Calculated properties

clean Si-Co-Si trilayer-terminated CoSi$_2$(111), surface Co atom (bonded to 4 Si, and to N of the adsorbate; 0.7 Å above the adsorbate-free surface's top heavy atom) beside reacted N2O (split into N2 (on Co) and O (on Si)), areal coverage of 0.91 per square nanometer / RPBE ΔSCF on r²SCAN+rVV10 geometries (remark: its lab check passed, but had no case like this; other products may be lower) / ΔBE(Co 2p3/2) vs. the substrate peak: -0.34 eV
bare Co(0001) slab, surface Co atom (bonded to 9 Co, and to O of the adsorbate; 0.1 Å above the adsorbate-free surface's top heavy atom; one of 9 alike) beside reacted O3 (split into 3 × O (on Co)), areal coverage of 1.19 per square nanometer / RPBE ΔSCF on r²SCAN+rVV10 geometries (remark: other products may be lower; about the mean of a spin-split line) / ΔBE(Co 2p3/2) vs. the substrate peak: 0.03 eV